{"formula": "CsCr5Te2S6", "sg": "No. 12", "xc": "PBE", "maximum on-site magnetic moment [μ_B]": 2.52, "spontaneous magnetization [T]": 0.00, "energetic preference for ferromagnetism over the lowest-lying alternative ordering [meV per magnetic atom]": -33}
{"formula": "Nb3C14Te6", "sg": "No. 174", "xc": "r2SCAN+rVV10", "remark": "the magnetic order is undecided", "maximum on-site magnetic moment [μ_B]": 0.70, "spontaneous magnetization [T]": 0.09, "magnitude of the spin polarization at the Fermi level [%]": 73}
{"formula": "YSc2Si2", "sg": "No. 127", "xc": "r2SCAN", "maximum on-site magnetic moment [μ_B]": 0.17, "spontaneous magnetization [T]": 0.11, "magnitude of the spin polarization at the Fermi level [%]": 33, "energetic preference for ferromagnetism over the lowest-lying alternative ordering [meV per magnetic atom]": 5}
{"formula": "Cu4VSCl6", "sg": "No. 216", "xc": "r2SCAN+U", "maximum on-site magnetic moment [μ_B]": 2.44, "spontaneous magnetization [T]": 0.04, "magnitude of the spin polarization at the Fermi level [%]": 96, "energetic preference for ferromagnetism over the lowest-lying alternative ordering [meV per magnetic atom]": 99}
{"formula": "K2AuI4", "sg": "No. 123", "xc": "r2SCAN+rVV10", "maximum on-site magnetic moment [μ_B]": 0.20, "spontaneous magnetization [T]": 0.00, "energetic preference for ferromagnetism over the lowest-lying alternative ordering [meV per magnetic atom]": -20.9}
{"formula": "Zn3MnO4", "sg": "No. 156", "xc": "r2SCAN+U+rVV10", "maximum on-site magnetic moment [μ_B]": 3.95, "spontaneous magnetization [T]": 0.00, "energetic preference for ferromagnetism over the lowest-lying alternative ordering [meV per magnetic atom]": -132}
{"formula": "Mn3Ni4Al", "sg": "No. 139", "xc": "PBEsol", "maximum on-site magnetic moment [μ_B]": 2.92, "spontaneous magnetization [T]": 0.52, "magnitude of the spin polarization at the Fermi level [%]": 77, "energetic preference for ferromagnetism over the lowest-lying alternative ordering [meV per magnetic atom]": -198}
{"formula": "cerium nitride (CeN)", "sg": "No. 225", "xc": "PBE", "maximum on-site magnetic moment [μ_B]": 0.26, "spontaneous magnetization [T]": 0.11, "magnitude of the spin polarization at the Fermi level [%]": 12, "energetic preference for ferromagnetism over the lowest-lying alternative ordering [meV per magnetic atom]": 2}
{"formula": "Na2TcO3", "sg": "C2/m", "xc": "r2SCAN", "maximum on-site magnetic moment [μ_B]": 1.71, "spontaneous magnetization [T]": 0.00, "energetic preference for ferromagnetism over the lowest-lying alternative ordering [meV per magnetic atom]": -41}
{"formula": "ZnCoF6", "sg": "R-3", "xc": "r2SCAN+U", "maximum on-site magnetic moment [μ_B]": 0.93, "spontaneous magnetization [T]": 0.00, "energetic preference for ferromagnetism over the lowest-lying alternative ordering [meV per magnetic atom]": -0.9}
{"formula": "Li4FeNiSi6", "sg": "No. 164", "xc": "r2SCAN", "maximum on-site magnetic moment [μ_B]": 1.31, "spontaneous magnetization [T]": 0.00, "magnitude of the spin polarization at the Fermi level [%]": 0.0, "energetic preference for ferromagnetism over the lowest-lying alternative ordering [meV per magnetic atom]": -25}
{"formula": "Yb2FeAl3", "sg": "No. 166", "xc": "r2SCAN", "maximum on-site magnetic moment [μ_B]": 2.85, "spontaneous magnetization [T]": 0.25, "magnitude of the spin polarization at the Fermi level [%]": 6, "energetic preference for ferromagnetism over the lowest-lying alternative ordering [meV per magnetic atom]": 54}
{"formula": "La2MgAl2", "sg": "No. 65", "xc": "r2SCAN", "maximum on-site magnetic moment [μ_B]": 0.03, "spontaneous magnetization [T]": 0.02, "magnitude of the spin polarization at the Fermi level [%]": 15, "energetic preference for ferromagnetism over the lowest-lying alternative ordering [meV per magnetic atom]": 0.3}
{"formula": "RaMnO(BO3)", "sg": "No. 11", "xc": "r2SCAN+U+rVV10", "remark": "the magnetic order is undecided", "maximum on-site magnetic moment [μ_B]": 3.35, "spontaneous magnetization [T]": 0.48, "energetic preference for ferromagnetism over the lowest-lying alternative ordering [meV per magnetic atom]": 0.0}
{"formula": "BaCo2(AsO4)2", "sg": "R-3", "measured": "ordered moment 2.9 μB (single crystal, for Co, 4.2 K, helimagnetic, moments in (001) plane, neutron diffraction)", "xc": "r2SCAN+U", "remark": "the magnetic order is undecided", "maximum on-site magnetic moment [μ_B]": 2.62, "spontaneous magnetization [T]": 0.41, "energetic preference for ferromagnetism over the lowest-lying alternative ordering [meV per magnetic atom]": 0.0}
{"formula": "Li2FeO3", "sg": "C2/c", "xc": "r2SCAN+U", "maximum on-site magnetic moment [μ_B]": 3.41, "spontaneous magnetization [T]": 0.00, "energetic preference for ferromagnetism over the lowest-lying alternative ordering [meV per magnetic atom]": -14.5}